Simulation summary

vdW-DF3-opt2 predicts that a (010)-oriented monoclinic Sn$_{4}$Au$_{2}$Pd surface in C2/m, no. 12 (6.3 Å thick film) (remark: doubtful: it includes the strain energy of another functional's geometry) has a γ$_{surf}$ of 0.89 J m⁻².